Simulation summary

r2SCAN meta-GGA gives BaCaRuGaO6 [F-43m] (remark: not the ground state) a formation energy from the elements of -2.2 eV atom⁻¹. r2SCAN+D3(BJ) gives HfPt2Se3Te3 [P3m1] a lattice constant a of 3.846 Å, a lattice parameter c of 17.24 Å, a theoretical density of 8.938 g/cm³ and an average nearest-neighbor distance ⟨d$_{NN}$⟩ of 2.661 Å. r2SCAN meta-GGA predicts that LaGaAsBi [No. 20] has a lattice constant a of 4.306 Å, a b-axis length of 22.94 Å, a lattice parameter c of 4.328 Å, a theoretical density of 7.652 g/cm³, an average nearest-neighbor distance ⟨d$_{NN}$⟩ of 2.876 Å and a shortest center-to-vertex distance in the La coordination polyhedron of 3.222 Å. PBEsol+D3 predicts that C$_{20}$H$_{20}$AsF$_{6}$O$_{4}$S$_{12}$ [No. 2] (at 1 GPa) has a calculated VBM–CBM gap of 0.0 eV. RPA@r2SCAN gives FeCaSrH$_{6}$ [No. 216] a formation energy from the elements of -0.5 eV atom⁻¹. PET-OMat-S (machine-learned potential) gives InAuMn [No. 107] a shear modulus (VRH average) of 19.49 GPa, an E$_{Hill}$ of 53.70 GPa, a C$_{11}$ of 94.03 GPa, a C$_{12}$ of 60.38 GPa, a C$_{13}$ of 65.31 GPa and a C$_{33}$ of 88.16 GPa. r2SCAN meta-GGA predicts that Co$_{9}$WTa$_{2}$ [No. 160] (+0.5% (10$\bar{1}$0) biaxial strain) has a mean atomic volume of 12 Å³ per atom. PBEsol+SOC predicts that MnCu4ZnGaSn [P4/mmm] has a density of states within about 0.2 eV of the Fermi energy of 0.343 states/eV per atom, a max. atomic spin moment m$_{s}$ of 3.374 μ_B and a maximum absolute local orbital moment of 0.003 μ_B.